| Crystal | Case | Functional | Remark | Result |
|---|---|---|---|---|
| exchange reaction WBr5(g) + BH3(g) → WHBr4(g) + BH2Br(g) | - | PBE0-D3(BJ)//ωB97X-D3(BJ) | not checked against measurements; strong spin-orbit coupling is left out | ΔH of reaction at 298 K -15.0 kJ/mol |
| the gas-phase reaction Al(acac)Cl2 → Al(CH3C(O)CHC(CH2)O)Cl2 + H | acac: acetylacetonate | r2SCAN+rVV10//PBE0-D3(BJ) | not checked against measurements | molar reaction enthalpy at 298 K 369.7 kJ/mol |
| gas-phase reaction HfCl4 + SiH3OH → Hf(OSiH3)Cl3 + HCl | second reactant: a molecular model of a lone silanol, in its smallest model; surface modeled: silica | CCSD(T)//ωB97X-D3(BJ) | not checked against measurements | ΔH of reaction at 298 K -18.4 kJ/mol |
| gas-phase silylation Cu(iPr-amd) + Si2H6 → Cu(SiH3) + SiH3N(C(CH3)(NCH(CH3)2))(CH(CH3)2) | iPr-amd: N,N'-diisopropylacetamidinate | r2SCAN-D4//ωB97X-D3(BJ) | not checked against measurements | ΔH of reaction at 298 K -48.1 kJ/mol |
| gas-phase reaction Ni(Me-amd)2 → Ni(Me-amd)(CH3) + CH3NCNCH3 | Me-amd: N,N'-dimethylacetamidinate | ωB97M(2)//PBE0-D3(BJ) | not checked against measurements; far from the other functionals; a ground state's spin is unsure | molar reaction enthalpy at 298 K 296.6 kJ/mol |
| gas-phase reaction W(CH3)6 → W(CH3)5 + CH3 | - | RPBE//PBE0-D3(BJ) | - | molar reaction enthalpy at 298 K 114.2 kJ/mol |
| homogeneous gas-phase silylation step SiHCl3 + SiH4 → SiH3SiCl3 + H2 | - | ωB97M-V//ωB97X-D3(BJ) | not checked against measurements | ΔH of reaction at 298 K 15.1 kJ/mol; reaction Gibbs free energy (T = 100 °C, p = 1 bar) 21.2 kJ/mol; reaction Gibbs free energy (T = 200 °C, p = 1 bar) 22.7 kJ/mol; reaction Gibbs free energy (T = 300 °C, p = 1 bar) 23.9 kJ/mol; reaction Gibbs free energy (T = 400 °C, p = 1 bar) 24.8 kJ/mol |
| gas-phase reaction WOBr4 + H2 → W(O)HBr3 + HBr | - | PBE0-D3(BJ) | not checked against measurements | enthalpy change of the reaction at 298 K 57.9 kJ/mol; molar reaction entropy Δ_rS_m at 298 K and 1 bar 42 J/(mol K) |
| the gas-phase reaction AlH2(CH3O) → AlH(CH3O) + H | - | rev-vdW-DF2//PBE0-D3(BJ) | not checked against measurements | molar reaction enthalpy at 298 K 342.0 kJ/mol |
| gas-phase reaction WBr5 + SiH4 → WHBr4 + SiH3Br | - | CCSD(T)//PBE0-D3(BJ) | not checked against measurements; spin-orbit coupling is treated only roughly | enthalpy change of the reaction at 298 K 5.8 kJ/mol |
| exchange reaction IrF6(g) + SiH2Cl2(g) → IrHF5(g) + SiHCl2F(g) | - | r2SCAN-D4//ωB97X-D3(BJ) | not checked against measurements; strong spin-orbit coupling is left out | ΔH of reaction at 298 K -140.2 kJ/mol |
| the gas-phase reaction Ru(hfac)2(CO)2 → Ru(hfac)(CO)2 + hfac | hfac: hexafluoroacetylacetonate | ωB97M-V//PBE0-D3(BJ) | not checked against measurements | molar reaction enthalpy at 298 K 336.8 kJ/mol |
| the gas-phase reaction SiCl(CH3)3 → Si(CH2)(CH3)2 + HCl | - | PBE0-D3(BJ) | not checked against measurements | molar reaction enthalpy at 298 K 329.5 kJ/mol; ΔrS at 298 K, 1 bar 150 J/(mol K) |
| insertion reaction SiH3N(CH3)2 + SiCl2 → CH3N(CH3)SiH2SiHCl2 in the gas phase | - | PBE0-D3(BJ)//ωB97X-D3(BJ) | - | ΔH of reaction at 298 K -156.6 kJ/mol |
| gas-phase oxygen atom transfer reaction RhCl3 + N2O → RhOCl3 + N2 | - | PBE0-D3(BJ)//ωB97X-D3(BJ) | the same calculation in ωB97M-V missed its lab check on transition metals' reaction enthalpies; a ground state's spin is unsure | ΔH of reaction at 298 K -83.0 kJ/mol |
| gas-phase reaction Zr(N(CH3)2)4 + cyclo[NHSiH2NHSiH2] → Zr(cyclo[NSiH2NHSiH2])(N(CH3)2)3 + HN(CH3)2 | second reactant: a molecular model of a silazane ring of two Si; surface modeled: silicon nitride | PBE0-D3(BJ)//ωB97X-D3(BJ) | not checked against measurements; a structure keeps a stray imaginary mode | ΔH of reaction at 298 K -32.6 kJ/mol |
| the gas-phase reaction Zn(C2H5)(acac) → Zn(acac) + C2H5 | acac: acetylacetonate | optB88-vdW//PBE0-D3(BJ) | not checked against measurements | molar reaction enthalpy at 298 K 270.0 kJ/mol |
| gas-phase oxidative addition IrCp + H2 → IrH2Cp | - | PW6B95-D3(BJ)//ωB97X-D3(BJ) | the same calculation in ωB97M-V missed its lab check on transition metals' reaction enthalpies; strong spin-orbit coupling is left out | ΔH of reaction at 298 K -252.0 kJ/mol |
| the gas-phase ligand exchange IrF6 + Al(CH3)3 → Ir(CH3)F5 + Al(CH3)2F | - | PBE0-D3(BJ)//ωB97X-D3(BJ) | not checked against measurements; strong spin-orbit coupling is left out | ΔH of reaction at 298 K -194.4 kJ/mol |
| gas-phase reaction Al(CH3CH(CH2)CH3)F2 → AlF2 + CH3CH(CH2)CH3 | - | rev-vdW-DF2//PBE0-D3(BJ) | not checked against measurements | molar reaction enthalpy at 298 K 314.5 kJ/mol |
| abstraction reaction TaBr5 + SiH3 → TaBr4 + SiH3Br in the gas phase | - | PBE0-D3(BJ)//ωB97X-D3(BJ) | the same calculation in ωB97M-V missed its lab check on transition metals' reaction enthalpies; strong spin-orbit coupling is left out | ΔH of reaction at 298 K -108.3 kJ/mol |
| exchange reaction RhCl(CO)2(g) + SiH2Cl2(g) → RhH(CO)2(g) + SiHCl3(g) | - | PW6B95-D3(BJ)//ωB97X-D3(BJ) | not checked against measurements | ΔH of reaction at 298 K -9.8 kJ/mol |
| the gas-phase reaction Se(NEt2)2 → SeH(NEt2) + EtN=CHMe | - | ωB97M(2)//PBE0-D3(BJ) | not checked against measurements | enthalpy change of the reaction at 298 K 34.1 kJ/mol |
| gas-phase reaction cyclo[C(CH3)(SiCl3)CHCHCHCH] → cyclo[C(SiCl3)CHCHCHCH] + CH3 | - | r2SCAN-D4//PBE0-D3(BJ) | not checked against measurements | molar reaction enthalpy at 298 K 264.9 kJ/mol |
| gas-phase reaction ZrH4 + HF → ZrH3F + H2 | - | ωB97M-V//PBE0-D3(BJ) | not checked against measurements | enthalpy change of the reaction at 298 K -241.5 kJ/mol; reaction Gibbs free energy at 298 K and 1 bar -239 kJ/mol; reaction Gibbs free energy at 500 K and 1 bar -237 kJ/mol; reaction Gibbs free energy at 700 K and 1 bar -236 kJ/mol |
| the gas-phase reaction GaMe2Cl + HF → GaMeFCl + CH4 | - | ωB97M-V//PBE0-D3(BJ) | - | enthalpy change of the reaction at 298 K -94.0 kJ/mol; reaction Gibbs free energy at 298 K and 1 bar -95 kJ/mol; reaction Gibbs free energy at 500 K and 1 bar -95 kJ/mol; reaction Gibbs free energy at 700 K and 1 bar -96 kJ/mol |
| exchange reaction RhCl3(g) + BH3(g) → RhHCl2(g) + BH2Cl(g) | - | PW6B95-D3(BJ)//ωB97X-D3(BJ) | not checked against measurements; a ground state's spin is unsure | ΔH of reaction at 298 K -118.0 kJ/mol |
| gas-phase reaction Mo(O)HBr2 → MoOBr + HBr | - | CCSD(T)//PBE0-D3(BJ) | not checked against measurements | enthalpy change of the reaction at 298 K 251.6 kJ/mol |
| gas-phase reaction TaCl4(NHEt) → TaCl4(NH2) + C2H4 | - | ωB97M(2)//PBE0-D3(BJ) | not checked against measurements | enthalpy change of the reaction at 298 K 78.7 kJ/mol |
| gas-phase reaction Al(C2H5)2(CH3O) → AlH(C2H5)2 + HCHO | - | r2SCAN+rVV10//PBE0-D3(BJ) | not checked against measurements | molar reaction enthalpy at 298 K 235.9 kJ/mol |
| gas-phase reaction SiH3OH → SiH2O + H2 | - | RPBE//PBE0-D3(BJ) | not checked against measurements | molar reaction enthalpy at 298 K 153.9 kJ/mol |
| the gas-phase reaction Ru(EtCp)2 → Ru(cyclo[C(CH2)CHCHCHCH])(EtCp) + CH3 | - | r2SCAN-D4//PBE0-D3(BJ) | not checked against measurements | molar reaction enthalpy at 298 K 297.1 kJ/mol |